First-principles data

rev-vdW-DF2 run on magnesium scandium sulfide (R3̄m, No. 166), +3.6% shear deformation between [112̄0] and [11̄00] finished: average electron effective mass = 1.39 m0
TM run on NbWPd₈ (P4/m, No. 83) finished: calculated VBM–CBM gap = 0.00 eV
r²SCAN run on Pd₂Pt₁₃ (P1̄, No. 2) finished: V/N = 15.2 Å³/atom
HSE run on Hf₂MnCo₃ (R3̄m, No. 166), under biaxial strain of -1.5% in the (0001) plane finished: calculated VBM–CBM gap = 0.00 eV